Simulation summary

harmonic transition-state theory on RPBE//rev-vdW-DF2 gives O atom transfer from adsorbed HCHO to the Al-terminated Ni2Al3(10-11) surface, leaving CH2* a 200 °C forward rate constant, log10(k/s⁻¹) of 3.9, a 300 °C forward rate constant, log10(k/s⁻¹) of 5.6, a 400 °C forward rate constant, log10(k/s⁻¹) of 6.8, a log10 kb (s⁻¹ per site, unit coverages) at 300 °C of -9.5 and a common logarithm of the reaction probability per molecule striking the surface from the gas at 300 °C of 0.0.
harmonic transition-state theory on RPBE//rev-vdW-DF2 predicts that the reaction Ti(N(CH3)2)2Cl2* + H* → Ti(N(CH3)2)2Cl* + HCl* on Si/Ti-terminated Ti5Si3(0001) (remark: the program warned about an electronic state; the path's real top is probably higher; probably too high; only an estimate, as no saddle converged) has a log10(kf/s⁻¹) at 200 °C, per site at unit coverages of -12.0, a log10(kf/s⁻¹) at 300 °C, per site at unit coverages of -7.1, a log10(kf/s⁻¹) at 400 °C, per site at unit coverages of -3.6 and a log10 kb (s⁻¹ per site, unit coverages) at 300 °C of 9.0.